{"formula": "bare Cu(111) slab", "case": "reaction IMe → C5H7N2* + H* (by C-H scission; IMe = 1,3-dimethylimidazol-2-ylidene), 0.88 nm² cell, gas at 10 Pa", "xc": "transition-state theory on rev-vdW-DF2//r2SCAN+rVV10", "remark": "this method missed its lab check on sticking probabilities; assumes that the H is carried off", "log10 of the net rate per site in s⁻¹, ignoring competing reactions (150 °C)": 0.3, "log10 of the net rate per site in s⁻¹, ignoring competing reactions (250 °C)": 2.5, "log10 of the net rate per site in s⁻¹, ignoring competing reactions (350 °C)": 2.4, "log10 of the net rate per site in s⁻¹, ignoring competing reactions (450 °C)": 2.0}
{"formula": "bare W(110) slab", "case": "reaction Hf(NEtMe)4 → C12H31HfN4* + H* (by C-H scission; Hf(NEtMe)4 = tetrakis(ethylmethylamido)hafnium) at a full inhibitor layer of bis(dimethylamino)dimethylsilane (bound by SiMe2(NMe2)2 → SiC4H12N* + C2H6N*; 1.3 per nm²), less one molecule per cell,, 1.48 nm² cell, gas at 10 Pa", "xc": "transition-state theory on rev-vdW-DF2//r2SCAN+rVV10", "remark": "not checked against measurements; with estimated vibrations", "log10 of the net rate per site in s⁻¹, ignoring competing reactions (150 °C)": 4.1, "log10 of the net rate per site in s⁻¹, ignoring competing reactions (250 °C)": 4.1, "log10 of the net rate per site in s⁻¹, ignoring competing reactions (350 °C)": 4.0}
{"formula": "amorphous SiO2 with 4.1 OH/nm²", "case": "reaction O-H* + Ru(tmm)(CO)3 → O-Ru(CO)3(tmm·H)* (Ru(tmm)(CO)3 = tricarbonyl(trimethylenemethane)ruthenium) at a full inhibitor layer of pivalic acid (bound by tBuCOOH + OH* → C5H9O2* + H2O; 2.8 per nm²), 1.45 nm² cell, gas at 10 Pa", "xc": "transition-state theory on ωB97M-V//r2SCAN+rVV10", "remark": "not checked against measurements; one patch of a glass that a learned potential made; the product can fall back, so it assumes a further step that takes 1 s; the slab has a lower form; with estimated vibrations", "log10 of the net rate per site in s⁻¹, ignoring competing reactions (150 °C)": -21.4, "log10 of the net rate per site in s⁻¹, ignoring competing reactions (250 °C)": -17.8, "log10 of the net rate per site in s⁻¹, ignoring competing reactions (350 °C)": -16.7}
{"formula": "bare Mo(110) slab", "case": "reaction Mo(cht)(CO)3 → Mo(cht)(CO)2* + CO* (Mo(cht)(CO)3 = tricarbonyl(cycloheptatriene)molybdenum) at a full inhibitor layer of acetylacetone (enol) (bound by Hacac → C5H7O2* + ½ H2; 3.3 per nm²), 1.54 nm² cell, gas at 10 Pa", "xc": "transition-state theory on rev-vdW-DF2//r2SCAN+rVV10", "remark": "not checked against measurements; from a constrained structure, not a true saddle; the final products' energy is unknown; with estimated vibrations", "log10 of the net rate per site in s⁻¹, ignoring competing reactions (150 °C)": -42.9, "log10 of the net rate per site in s⁻¹, ignoring competing reactions (250 °C)": -35.6, "log10 of the net rate per site in s⁻¹, ignoring competing reactions (350 °C)": -30.5}
{"formula": "amorphous TiO2 with 4.1 OH per nm²", "case": "reaction Ru(EtCp)(NC4H4) → RuC11H13N(H)* (in which the surface's O-H bond parts, with what it took from the surface in brackets; Ru(EtCp)(NC4H4) = (ethylcyclopentadienyl)(pyrrolyl)ruthenium), 1.46 nm² cell, gas at 10 Pa", "xc": "transition-state theory on HSE06-D3(BJ)//r2SCAN+rVV10", "remark": "r2SCAN+rVV10 missed its lab check on sticking probabilities; no saddle was found; one patch of a glass that a learned potential made; the product can fall back, so it assumes a further step that takes 1 s", "log10 of the net rate per site in s⁻¹, ignoring competing reactions (150 °C)": 1.1, "log10 of the net rate per site in s⁻¹, ignoring competing reactions (250 °C)": 0.9, "log10 of the net rate per site in s⁻¹, ignoring competing reactions (350 °C)": 0.2, "log10 of the net rate per site in s⁻¹, ignoring competing reactions (450 °C)": -1.7}
{"formula": "amorphous Al2O3 with 7.2 OH per nm²", "case": "reaction SiMe(NMe2)3 → SiMe(NMe2)2* + NMe2* (SiMe(NMe2)3 = tris(dimethylamino)(methyl)silane), 1.11 nm² cell, gas at 10 Pa", "xc": "transition-state theory on HSE06-D3(BJ)//r2SCAN+rVV10", "remark": "r2SCAN+rVV10 missed its lab check on sticking probabilities; a lower path may exist; one patch of a glass that a learned potential made; other bonds change too; the slab has a lower form; with estimated vibrations", "log10 of the net rate per site in s⁻¹, ignoring competing reactions (150 °C)": -13.6, "log10 of the net rate per site in s⁻¹, ignoring competing reactions (250 °C)": -12.1, "log10 of the net rate per site in s⁻¹, ignoring competing reactions (350 °C)": -11.1, "log10 of the net rate per site in s⁻¹, ignoring competing reactions (450 °C)": -10.4}
{"formula": "bare Pt(111) slab", "case": "reaction Hf(NMe2)4 → C8H23HfN4* + H* (by C-H scission; Hf(NMe2)4 = tetrakis(dimethylamido)hafnium) at a full inhibitor layer of 3-hexyne (bound by hexyne → C6H9* + ½ H2; 3.0 per nm²), 1.67 nm² cell, gas at 10 Pa", "xc": "transition-state theory on r2SCAN+rVV10", "remark": "not checked against measurements; a product has no bond to the surface, and might desorb; assumes that the H is carried off; with estimated vibrations", "log10 of the net rate per site in s⁻¹, ignoring competing reactions (150 °C)": -12.8, "log10 of the net rate per site in s⁻¹, ignoring competing reactions (250 °C)": -11.5, "log10 of the net rate per site in s⁻¹, ignoring competing reactions (350 °C)": -10.6}
{"formula": "β-Si3N4(0001) with 6.0 × 10¹⁴ cm⁻² OH and 6.0 × 10¹⁴ cm⁻² NH", "case": "reaction O-H* + MoF6 → O-MoF5* + HF, 1.50 nm² cell, gas at 10 Pa", "xc": "transition-state theory on r2SCAN+rVV10", "remark": "this method missed its lab check on sticking probabilities; includes a surface proton's move; the slab has a lower form", "log10 of the net rate per site in s⁻¹, ignoring competing reactions (150 °C)": -3.8, "log10 of the net rate per site in s⁻¹, ignoring competing reactions (250 °C)": -3.1, "log10 of the net rate per site in s⁻¹, ignoring competing reactions (350 °C)": -2.5, "log10 of the net rate per site in s⁻¹, ignoring competing reactions (450 °C)": -2.1}
{"formula": "bare Ru(0001) slab", "case": "reaction [C6H17N2Si]* + MoO2Cl2 → Cl* + [C6H17N2Si]MoO2Cl* at a full inhibitor layer of bis(dimethylamino)dimethylsilane (bound by SiMe2(NMe2)2 → SiC6H17N2* + ½ H2; 1.9 per nm²), 1.57 nm² cell, gas at 10 Pa", "xc": "transition-state theory on rev-vdW-DF2//r2SCAN+rVV10", "remark": "not checked against measurements; from a constrained structure, not a true saddle; the adsorbed precursor is ionized, so this holds only at about one per cell; the product can fall back, so it assumes a further step that takes 1 s; with estimated vibrations", "log10 of the net rate per site in s⁻¹, ignoring competing reactions (250 °C)": -7.4, "log10 of the net rate per site in s⁻¹, ignoring competing reactions (400 °C)": -8.8, "log10 of the net rate per site in s⁻¹, ignoring competing reactions (550 °C)": -9.6}
{"formula": "O-terminated TiN(111) with 1 ML O on the sites of the next N layer and H on 1/3 of the O atoms", "case": "reaction O-H* + MoCp2H2 → O-MoH(C5H5)2* + H2 (MoCp2H2 = bis(cyclopentadienyl)dihydridomolybdenum), 0.93 nm² cell, gas at 10 Pa", "xc": "transition-state theory on r2SCAN+rVV10", "remark": "this method missed its lab check on sticking probabilities; from a constrained structure, not a true saddle; with estimated vibrations", "log10 of the net rate per site in s⁻¹, ignoring competing reactions (150 °C)": -5.1, "log10 of the net rate per site in s⁻¹, ignoring competing reactions (250 °C)": -4.2, "log10 of the net rate per site in s⁻¹, ignoring competing reactions (350 °C)": -3.6, "log10 of the net rate per site in s⁻¹, ignoring competing reactions (450 °C)": -3.1}
{"formula": "amorphous WO3 with 4.1 OH per nm² (a model of tungsten's native oxide)", "case": "reaction O-H* + Ru(tmm)(CO)3 → O-Ru(CO)3(tmm·H)* (Ru(tmm)(CO)3 = tricarbonyl(trimethylenemethane)ruthenium) at a full inhibitor layer of trimethoxy(propyl)silane (bound by Si(nPr)(OMe)3 + H* → SiC5H13O2* + CH4O; 2.0 per nm²), 1.46 nm² cell, gas at 10 Pa", "xc": "transition-state theory on r2SCAN+rVV10", "remark": "not checked against measurements; a structure isn't fully relaxed; an upper limit; from a constrained structure, not a true saddle; one patch of a glass that a learned potential made; other bonds change too; the final products' energy is unknown; the true top may be higher; with estimated vibrations", "log10 of the net rate per site in s⁻¹, ignoring competing reactions (150 °C)": -10.8, "log10 of the net rate per site in s⁻¹, ignoring competing reactions (250 °C)": -8.8, "log10 of the net rate per site in s⁻¹, ignoring competing reactions (350 °C)": -7.5}
{"formula": "amorphous HfO2 with 6.7 OH/nm²", "case": "reaction O-H* + Hf(MeCp)2Me(OMe) → O-Hf(MeCp)2Me* + MeOH (Hf(MeCp)2Me(OMe) = methoxo(methyl)bis(methylcyclopentadienyl)hafnium), 1.19 nm² cell, gas at 10 Pa", "xc": "transition-state theory on optB88-vdW//r2SCAN+rVV10", "remark": "r2SCAN+rVV10 missed its lab check on sticking probabilities; a lower path may exist; one patch of a glass that a learned potential made", "log10 of the net rate per site in s⁻¹, ignoring competing reactions (150 °C)": -1.5, "log10 of the net rate per site in s⁻¹, ignoring competing reactions (250 °C)": 1.5, "log10 of the net rate per site in s⁻¹, ignoring competing reactions (350 °C)": 1.2, "log10 of the net rate per site in s⁻¹, ignoring competing reactions (450 °C)": 0.6}
{"formula": "Cu2O(100) slab with 5.6 bridge-bonded OH per nm² (native Cu oxide model)", "case": "reaction O-[C6H11]* + HfCl4 → O-HfCl3* + [C6H11]Cl at a full inhibitor layer of 3-hexyne (bound by hexyne + H* → C6H11*; 2.8 per nm²), less one molecule per cell,, 1.43 nm² cell, gas at 10 Pa", "xc": "transition-state theory on r2SCAN+rVV10", "remark": "not checked against measurements; a higher saddle may lie on the way; a surface atom is drawn up, over an unknown barrier; an unconfirmed saddle; other bonds change too; with estimated vibrations", "log10 of the net rate per site in s⁻¹, ignoring competing reactions (150 °C)": -30.5, "log10 of the net rate per site in s⁻¹, ignoring competing reactions (250 °C)": -22.3, "log10 of the net rate per site in s⁻¹, ignoring competing reactions (350 °C)": -18.0}
{"formula": "amorphous InGaZnO4 with 6.9 OH per nm²", "case": "reaction O-H* + Ru(EtCp)2 → O-Ru(EtCp)* + EtCpH (Ru(EtCp)2 = bis(ethylcyclopentadienyl)ruthenium) at a full inhibitor layer of (dimethylamino)trimethylsilane (bound by SiMe3(NMe2) + H* → SiC3H9* + C2H7N; 3.4 per nm²), 1.16 nm² cell, gas at 10 Pa", "xc": "transition-state theory on rev-vdW-DF2//r2SCAN+rVV10", "remark": "not checked against measurements; crowded by its periodic images; from a constrained structure, not a true saddle; one patch of a glass that a learned potential made; the final products' energy is unknown; the slab has a lower form; with estimated vibrations", "log10 of the net rate per site in s⁻¹, ignoring competing reactions (150 °C)": -56.1, "log10 of the net rate per site in s⁻¹, ignoring competing reactions (250 °C)": -45.7, "log10 of the net rate per site in s⁻¹, ignoring competing reactions (350 °C)": -38.6}
{"formula": "Si(100)-(2×1), with one OH and one H on each dimer, and every OH on the same side of the row", "case": "reaction Si-H* + Ru(EtCp)2 → Si-Ru(EtCp)* + EtCpH (Ru(EtCp)2 = bis(ethylcyclopentadienyl)ruthenium) at a full inhibitor layer of (dimethylamino)trimethylsilane (bound by SiMe3(NMe2) + H* → SiC3H9* + C2H7N; 3.4 per nm²), 1.18 nm² cell, gas at 10 Pa", "xc": "transition-state theory on r2SCAN+rVV10", "remark": "not checked against measurements; crowded by its periodic images; from a constrained structure, not a true saddle; the final products' energy is unknown; with estimated vibrations", "log10 of the net rate per site in s⁻¹, ignoring competing reactions (150 °C)": -89.1, "log10 of the net rate per site in s⁻¹, ignoring competing reactions (250 °C)": -72.7, "log10 of the net rate per site in s⁻¹, ignoring competing reactions (350 °C)": -61.6}
{"formula": "w-CoO(0001) with a bridging OH density of 5.7 × 10¹⁴ cm⁻² (Co native oxide model)", "case": "reaction HfCl4 → HfCl3* + Cl* at a full inhibitor layer of acetylacetone (enol) (bound by Hacac + OH* → C5H7O2* + H2O; 2.8 per nm²), 1.40 nm² cell, gas at 10 Pa", "xc": "transition-state theory on optB88-vdW//r2SCAN+rVV10", "remark": "not checked against measurements; an unconfirmed saddle; other bonds change too; the product can fall back, so it assumes a further step that takes 1 s; this method nearly closes the oxide's gap; with estimated vibrations", "log10 of the net rate per site in s⁻¹, ignoring competing reactions (150 °C)": 4.0, "log10 of the net rate per site in s⁻¹, ignoring competing reactions (250 °C)": 3.7, "log10 of the net rate per site in s⁻¹, ignoring competing reactions (350 °C)": 3.4}